Simulation summary

crystal; space group; system; method; calculated band gap [eV]
Mg2Cd2HgTe5; R3m; at 3 GPa; PBEsol; 0.68
Hg3ZnSeTe3; R3m; -; HSE06; 0.00